Simulation summary

According to r²SCAN+rVV10, CsS2O3 (C2) has a density of 3.11 g/cm^3, an energy above the lowest-energy combination of other phases of 53 meV atom⁻¹ and an energy of cohesion of 4.07 eV/atom.
According to r2SCAN meta-GGA, tetragonal yttrium rhodium hydride Y₂RhH₂ (I4/mmm) has a formation energy from the elements of -0.78 eV/atom.